Computed values

formula & system & functional & remark & result \\
\hline
initially bare Cu(111), after adsorbing 13.7 Br per nm² & reaction HBr(g) → Br(surface) + 1/2 H2(g), 0.66 nm² cell & rev-vdW-DF2//r²SCAN+rVV10 & r2SCAN+rVV10 missed its lab check; a rebuilt layer, which a real surface needn't reach & mean differential reaction energy over the range from zero to this coverage -0.71 eV \\
initially bare AlN(10-10), after adsorbing 2.2 HCl per nm² & reaction HCl(g) → HCl(surface, split or whole), 0.93 nm² cell & (RPA+rSE)@PBEsol//r²SCAN+rVV10 & not checked against measurements & mean differential reaction energy over the range from zero to this coverage -3.50 eV \\
OH-covered amorphous HfO$_2$ (6.7 nm⁻²) at a HF coverage of 0.8 nm⁻² & reaction HF(g) → HF(surface, split or whole), lateral cell area of 1.20 nm² & HSE06//r²SCAN+rVV10 & not checked against measurements; a rebuilt layer, which a real surface needn't reach; one patch of a glass that a learned potential made & mean differential reaction energy over the range from zero to this coverage -1.42 eV \\
Si0.5Ge0.5(100), with OH on each dimer's Si and H on its Ge, on alternate sides of the row, after replacing 3.3 OH per nm² by Cl & reaction OH(surface) + HCl(g) → Cl(surface) + H2O(g), 1.23 nm² cell & r²SCAN+rVV10 & this method missed its lab check on metals; one random arrangement of the alloy & mean differential reaction energy over the range from zero to this coverage -0.22 eV; mean ΔE$_{rxn}$ from 2.4 nm⁻² up to this coverage -0.21 eV \\